DFT results

compound & space group & case & method & average nearest-neighbor distance [Å] & distance between the top and bottom atomic planes of the slab [Å] & minimum interatomic distance [Å] \\
\hline
Y3GaSe2 & Immm & (010) surface, 14.4 Å film & r2SCAN & 2.859 & 11.92 & 2.746 \\